rhombohedral Zr3Sb2 (R-3m) / r2SCAN+SOC / formation energy from the elements: -0.6 eV atom⁻¹
rhombohedral LiGaTe2 (R-3m) / MS1 / formation energy from the elements: -0.4 eV atom⁻¹
monoclinic C2MgN2S2 (P2_1/c) / rVV10 / formation energy from the elements: -0.3 eV atom⁻¹
MgMoO4 (P21/c) / DFT-LDA / formation energy from the elements: -2.3 eV atom⁻¹; vs lab value: MgMoO4 (monoclinic, C2/m): formation enthalpy = -1400.4 kJ/mol (298 K)
hexagonal Mg2NiAl3 (P6_3/mmc) / DFT-LDA (remark: doubtful: it includes the strain energy of another functional's geometry) / formation energy from the elements: -0.2 eV atom⁻¹
orthorhombic SrMgZn2H8 (Cmmm) / optB86b-vdW (remark: doubtful: it includes the strain energy of another functional's geometry) / formation energy from the elements: 0.0 eV atom⁻¹
tetragonal ZrAlC2 (P4/mmm) / r2SCAN-L / formation energy from the elements: -0.1 eV atom⁻¹
Ag2InGaF6 (C2/m) / DFT-LDA (remark: doubtful: it includes the strain energy of another functional's geometry) / formation energy from the elements: -1.9 eV atom⁻¹
cubic ordered TiPtSi0.75Ge0.25 (P-43m) / DFT-LDA / formation energy from the elements: -1.0 eV atom⁻¹
monoclinic HgMn3S2Te2 (Cm) / DFT (PBEsol) / formation energy from the elements: -0.2 eV atom⁻¹
rhombohedral Sc6GaN7 (R-3) / DFT-LDA (remark: doubtful: it includes the strain energy of another functional's geometry) / formation energy from the elements: -2.3 eV atom⁻¹
orthorhombic BaYPd2Al4 (Amm2) / r2SCAN meta-GGA / formation energy from the elements: -0.6 eV atom⁻¹
tetragonal Ta3CrMo2 (P4/mmm) / DFT (PBEsol) / formation energy from the elements: -0.1 eV atom⁻¹
trigonal ordered Sc0.5In0.5N (P3m1) / DFT-LDA / formation energy from the elements: -1.1 eV atom⁻¹
trigonal Ca2IrZn6 (P-3m1) / r2SCAN meta-GGA / formation energy from the elements: -0.3 eV atom⁻¹
orthorhombic WNi2 (Cmcm) / MS2 (remark: doubtful: it includes the strain energy of another functional's geometry) / formation energy from the elements: 0.0 eV atom⁻¹
monoclinic In3Al3P5Bi (Cm) / MS-PBEl (remark: doubtful: it includes the strain energy of another functional's geometry) / formation energy from the elements: -0.3 eV atom⁻¹
BaSb2Te4 (R-3m) / SCAN (remark: doubtful: it includes the strain energy of another functional's geometry) / formation energy from the elements: -0.6 eV atom⁻¹
tetragonal BaIrRhP2 (I-4m2) / DFT-LDA / formation energy from the elements: -1.0 eV atom⁻¹
tetragonal Al3BN2P2 (P-4m2) / DFT-LDA / formation energy from the elements: -0.9 eV atom⁻¹
rhombohedral Ta2CoIr3 (R-3m) / r2SCAN meta-GGA / formation energy from the elements: -0.3 eV atom⁻¹
triclinic RbAlBr3Cl3 (P1) / DFT-LDA (remark: doubtful: it includes the strain energy of another functional's geometry) / formation energy from the elements: -1.4 eV atom⁻¹
Sr4Y3Sc5O16 (Pm) / HSE06 hybrid DFT / formation energy from the elements: -3.5 eV atom⁻¹
trigonal Ti6N (P-31m) / SCAN / formation energy from the elements: -0.6 eV atom⁻¹